[HISS] oxygen vacancy with an added nitrogen atom near the interface of monoclinic HfO₂(001) deposited on amorphous SiO₂, d = 0.7 Å from interface 1 into m-HfO₂ (remark: one site in one model; shallow levels aren't counted; includes a wider rearrangement of the stack; probably a metastable form; a more oxidized form may be more stable): stable charge with the Fermi level at the CBM of monoclinic HfO2 = -1 e